Calculated properties

r2SCAN predicts that a C dangling bond (backed by three Si, a C adatom over a second-layer C) with B in place of the C near the interface of SiO2 on the polar faces of 4H-SiC (0.4 Å into the amorphous SiO2 from interface 1, the Si face, (0001), of 4H-SiC against SiO2) (remark: one site in one model; not checked against measurements) has a passivation reaction energy (negative if exothermic) exchanging atoms with α-rhombohedral B and graphite (Fermi level at mid-gap of 4H-SiC) of -1.23 eV.